First-principles data

compound, case, functional, remark, Mo-F distance in the transition state (breaking bond) [Å], magnitude of the transition state's imaginary frequency (rigid slab) [cm-1], net Bader charge on the adsorbate in the transition state [e], zero-point correction to the forward barrier [eV]
MoF6* → MoF5* + F* on Mo(321) precovered with 5.4 Si/nm², 1.11 nm² cell, rev-vdW-DF2, further bonds break past the saddle, 2.58, 78, -1.66, 0.00